With PBE0-D3(BJ)//ωB97X-D3(BJ), we obtain for the gas-phase dissociative electron attachment e⁻ + tBuOH → tBu⁻ + OH (parent molecule: tert-butanol) (remark: not checked against measurements) a thermochemical threshold E_th(0 K) of 4.07 eV.
Calculations on the F-loss channel forming TaCl3⁻ in DEA to gaseous TaFCl3 with B2GP-PLYP-D3(BJ)//ωB97X-D3(BJ) (remark: not checked against measurements; a ground state's spin is unsure) yield a thermochemical threshold E_th(0 K) of 4.62 eV.
With PBE0-D3(BJ)//ωB97X-D3(BJ), we obtain for the ionizing electron–Bi(SH)3 collision producing Bi(SH)2 + SH⁺ + 2e in the gas phase (remark: not checked against measurements) a thermochemical threshold E_th(0 K) of 12.69 eV.
With CCSD(T)//ωB97X-D3(BJ), we obtain for the EI fragmentation of gaseous Sb(CF3) to Sb⁺ (Sb(CF3) + e⁻ → Sb⁺ + CF3 + 2e⁻) (remark: not checked against measurements; an atom's spin-orbit lowering may be too small) a thermochemical threshold E_th(0 K) of 10.68 eV.
With CCSD(T)//ωB97X-D3(BJ), we obtain for the gas-phase ion-pair formation e⁻ + SiFBr2I → SiBr2I⁺ + F⁻ + e⁻ (remark: not checked against measurements) a thermochemical threshold E_th(0 K) of 10.45 eV.
Calculations on the electron-induced dipolar dissociation of gaseous SbFCl into Cl⁻ and SbF⁺ with PBE0-D3(BJ)//ωB97X-D3(BJ) (remark: not checked against measurements) yield a thermochemical threshold E_th(0 K) of 8.51 eV.
Calculations on the gas-phase dissociative electron attachment e⁻ + RuOBr → RuO⁻ + Br with ωB97M-V//ωB97X-D3(BJ) (remark: not checked against measurements; a ground state's spin is unsure) yield a thermochemical threshold E_th(0 K) of 1.74 eV.
With B2GP-PLYP-D3(BJ)//ωB97X-D3(BJ), we obtain for the gas-phase dissociative ionization e⁻ + AlH(vinyl) → Al(vinyl)⁺ + H + 2 e⁻ (remark: not checked against measurements) a thermochemical threshold E_th(0 K) of 9.67 eV.
With PBE0-D3(BJ)//ωB97X-D3(BJ), we obtain for F⁻ production by DEA to gas-phase MoHF5 with MoHF4 as the neutral fragment (remark: not checked against measurements) a thermochemical threshold E_th(0 K) of 0.12 eV.
Calculations on the gas-phase dissociative electron attachment e⁻ + Rh(hfac)(cod) → Rh(cod) + hfac⁻ (cod: 1,5-cyclooctadiene, hfac: hexafluoroacetylacetonato) with ωB97M-V//ωB97X-D3(BJ) (remark: not checked against measurements) yield a thermochemical threshold E_th(0 K) of 0.70 eV.
With ωB97M-V//ωB97X-D3(BJ), we obtain for the reaction SiCl4(g) + e⁻ → SiCl3⁺(g) + Cl(g) + 2e⁻ (remark: not checked against measurements) a thermochemical threshold E_th(0 K) of 12.49 eV.
Calculations on the gas-phase dissociative electron attachment e⁻ + AsO2Br → AsOBr + O⁻ with B2GP-PLYP-D3(BJ)//ωB97X-D3(BJ) (remark: not checked against measurements) yield a thermochemical threshold E_th(0 K) of 1.45 eV.
With r2SCAN-D4//ωB97X-D3(BJ), we obtain for the gas-phase dissociative ionization e⁻ + MoCp(allyl)(CO)2 → MoCp(CO)2 + allyl⁺ + 2 e⁻ (remark: not checked against measurements) a thermochemical threshold E_th(0 K) of 11.50 eV.
Calculations on F⁻ production by DEA to gas-phase IF6 with IF5 as the neutral fragment with B2GP-PLYP-D3(BJ)//ωB97X-D3(BJ) (remark: not checked against measurements) yield a thermochemical threshold E_th(0 K) of -2.41 eV.
With CCSD(T)//ωB97X-D3(BJ), we obtain for O⁻ production by DEA to gas-phase PdOBr with PdBr as the neutral fragment (remark: not checked against measurements) a thermochemical threshold E_th(0 K) of 1.13 eV.
Calculations on dissociative attachment (e + PdH → Pd + H⁻, gas phase) with ωB97M-V//ωB97X-D3(BJ) (remark: not checked against measurements) yield a thermochemical threshold E_th(0 K) of 1.38 eV.
With CCSD(T)//ωB97X-D3(BJ), we obtain for the gas-phase dissociative electron attachment e⁻ + Se(OH)2 → Se(OH)⁻ + OH (remark: not checked against measurements) a thermochemical threshold E_th(0 K) of 1.13 eV.
With ωB97M-V//ωB97X-D3(BJ), we obtain for the gas-phase dissociative ionization e⁻ + SiMe2 → SiMe⁺ + CH3 + 2 e⁻ (remark: not checked against measurements) a thermochemical threshold E_th(0 K) of 10.01 eV.
Calculations on the gas-phase dissociative electron attachment e⁻ + SiF2(NEtMe) → SiF2⁻ + NEtMe with PBE0-D3(BJ)//ωB97X-D3(BJ) (remark: not checked against measurements) yield a thermochemical threshold E_th(0 K) of 1.64 eV.
Calculations on the gas-phase dissociative electron attachment e⁻ + SnCl2(NMe2) → SnCl2⁻ + NMe2 with B2GP-PLYP-D3(BJ)//ωB97X-D3(BJ) (remark: not checked against measurements) yield a thermochemical threshold E_th(0 K) of -0.50 eV.
Calculations on the reaction CFCl2Br(g) + e⁻ → CFCl2⁺(g) + Br(g) + 2e⁻ with CCSD(T)//ωB97X-D3(BJ) yield a thermochemical threshold E_th(0 K) of 10.72 eV.
Calculations on the gas-phase EI fragmentation pathway BH2I + e⁻ → BHI + H⁺ + 2e⁻ with CCSD(T)//ωB97X-D3(BJ) (remark: not checked against measurements) yield a thermochemical threshold E_th(0 K) of 17.99 eV.
Calculations on the gas-phase dissociative ionization e⁻ + Si(O)HMe → SiHMe⁺ + O + 2 e⁻ with r2SCAN-D4//ωB97X-D3(BJ) (remark: not checked against measurements) yield a thermochemical threshold E_th(0 K) of 14.71 eV.
Calculations on the gas-phase dissociative ionization e⁻ + Se(OEt) → Se⁺ + OEt + 2 e⁻ with ωB97M-V//ωB97X-D3(BJ) (remark: not checked against measurements; a structure keeps a stray imaginary mode) yield a thermochemical threshold E_th(0 K) of 12.04 eV.
With CCSD(T)//ωB97X-D3(BJ), we obtain for the reaction AlH2Br(g) + e⁻ → AlHBr⁺(g) + H(g) + 2e⁻ (remark: not checked against measurements) a thermochemical threshold E_th(0 K) of 10.85 eV.
With r2SCAN-D4//ωB97X-D3(BJ), we obtain for the gas-phase dissociative ionization e⁻ + CF3COF → CF3 + FCO⁺ + 2 e⁻ (parent molecule: trifluoroacetyl fluoride) a thermochemical threshold E_th(0 K) of 13.06 eV.
With ωB97M-V//ωB97X-D3(BJ), we obtain for the gas-phase ion-pair formation e⁻ + Ni(CO)3(NMe3) → Ni(CO)2(NMe3)⁻ + CO⁺ + e⁻ (remark: not checked against measurements; the double hybrid and the other functionals disagree) a thermochemical threshold E_th(0 K) of 15.37 eV.
With r2SCAN-D4//ωB97X-D3(BJ), we obtain for the gas-phase dissociative electron attachment e⁻ + PtCp(OH) → Pt(OH) + Cp⁻ (remark: not checked against measurements) a thermochemical threshold E_th(0 K) of 1.73 eV.
With ωB97M-V//ωB97X-D3(BJ), we obtain for the gas-phase dissociative ionization e⁻ + SnMe3(Me-amd) → SnMe2(Me-amd) + CH3⁺ + 2 e⁻ (Me-amd: N,N'-dimethylacetamidinato) (remark: not checked against measurements) a thermochemical threshold E_th(0 K) of 12.65 eV.
With B2GP-PLYP-D3(BJ)//ωB97X-D3(BJ), we obtain for the gas-phase dissociative ionization e⁻ + SiF(NMe2)2 → Si(NMe2)2 + F⁺ + 2 e⁻ (remark: not checked against measurements) a thermochemical threshold E_th(0 K) of 22.04 eV.
Calculations on gas-phase dissociative attachment (e + ZrCl(OH)2 → OH⁻ + ZrCl(OH)) with PBE0-D3(BJ)//ωB97X-D3(BJ) (remark: not checked against measurements; a ground state's spin is unsure) yield a thermochemical threshold E_th(0 K) of 3.96 eV.
With B2GP-PLYP-D3(BJ)//ωB97X-D3(BJ), we obtain for the electron-induced dipolar dissociation of gaseous MnOCl into O⁻ and MnCl⁺ (remark: not checked against measurements) a thermochemical threshold E_th(0 K) of 10.25 eV.